* aqueous cleavage of the Si-O bond of Si(C(CH3)3)(CH3)2-OSiH3 (a cluster model of a silylated oxide or low-k film) by water (helped by H3PO4), direct reaction in 1 M etchant without forming an adduct, 3 extra explicit solvent waters: LC-ωPBE-D3(BJ)/SMD//B3LYP-D4 (remark: this method missed its lab check) effective activation Gibbs energy at 25 °C (maximum rise above the lowest preceding minimum, reactants included) 124.6 kJ/mol, log10 of the Eyring rate constant per bond (s⁻¹) at 25 °C and 1 M etchant -9.0
* the aqueous cleavage of the Si-N bond of Si(NH2)2(OH)-NHSiH3 (a cluster model of silicon nitride) by H3PO4, no further explicit waters, etchant at 1 mol/L, associative path: DLPNO-CCSD(T)/CBS//B3LYP-D4 plus ωB97M-V/SMD solvation (remark: this method missed its lab check; probably overstates the barrier, as another protonated group would leave first; ωB97M-V's Si-N barriers are far below those from measured etch rates) effective activation Gibbs energy at 25 °C (maximum rise above the lowest preceding minimum, reactants included) 45.6 kJ/mol, log10 of the Eyring rate constant per bond (s⁻¹) at 25 °C and 1 M etchant 4.8
* aqueous cleavage of the Si-Si bond of SiH-Si at a corner of a ten-atom cage cut from silicon and capped with H, as on a (111) face (a cluster model of silicon) by water (helped by NH3), direct reaction in 1 M etchant without forming an adduct, 3 extra explicit solvent waters: ωB97M-V/SMD//B3LYP-D4 (remark: this method missed its lab check) effective activation Gibbs energy at 25 °C (maximum rise above the lowest preceding minimum, reactants included) 88.8 kJ/mol, log10 of the Eyring rate constant per bond (s⁻¹) at 25 °C and 1 M etchant -2.8, dilute-limit log k at 25 °C (k = second-order Eyring rate constant per bond in M⁻¹ s⁻¹) -2.8
* aqueous Si-O bond cleavage of SiF3-OAl(OH)3⁻ (Al silicate cluster model) by HF, 3 extra explicit H2O, [etchant] = 1 M, associative alternative to the lowest pathway found: PBE0-D3(BJ)/SMD//B3LYP-D4 (remark: this method missed its lab check; the metal has fewer neighbors than in many solids, so may react far more easily than its film; the metal may hold too few waters; forms with a further bridge, which can be much lower, were left out) effective activation Gibbs energy at 25 °C (maximum rise above the lowest preceding minimum, reactants included) 37.9 kJ/mol